Computed values

HgZnSeS in R3m, No. 160 / r²SCAN / E_f -0.5 eV atom⁻¹
Fe2Ge3 in R-3c, No. 167 / r²SCAN / E_f 0.2 eV atom⁻¹
Pr3Pt8Ga3 in Immm, No. 71 / r²SCAN / E_f -0.9 eV atom⁻¹
TlIn5Se7 in P21/m / r2SCAN+rVV10 / E_f -0.7 eV atom⁻¹
Sc5W2C7 in Cmmm, No. 65 / r²SCAN / E_f -0.6 eV atom⁻¹
Ag4CdIn in F-43m, No. 216 / r²SCAN / E_f 0.0 eV atom⁻¹
Ti6Zn5In in Immm, No. 71 / r²SCAN / E_f -0.3 eV atom⁻¹
La3HfPd12 in P4/mmm, No. 123 / r²SCAN / E_f -0.8 eV atom⁻¹
β-FeB in Pnma / r²SCAN / E_f -0.2 eV atom⁻¹; vs experimental value: formation enthalpy -17 kcal/mol (298 K)
Ti3Ni4P4 in Pm, No. 6 / r²SCAN / E_f -1.0 eV atom⁻¹
Pr2Ir3Si5 in Ibam, No. 72 / r²SCAN / E_f -1.0 eV atom⁻¹
Ti6Ga2C in P-3m1, No. 164 / r²SCAN / E_f -0.5 eV atom⁻¹
Y3Ni2Ga7 in Cmmm, No. 65 / r²SCAN / E_f -0.7 eV atom⁻¹
AlCr4S8 in F-43m, No. 216 / r²SCAN / E_f -1.0 eV atom⁻¹
hexagonal CdS / r2SCAN+rVV10 / E_f -0.8 eV atom⁻¹; vs experimental value: formation enthalpy -161.9 kJ/mol (greenockite, 298.15 K)
BaMg3GeN4 in Cm, No. 8 / r²SCAN / E_f -0.8 eV atom⁻¹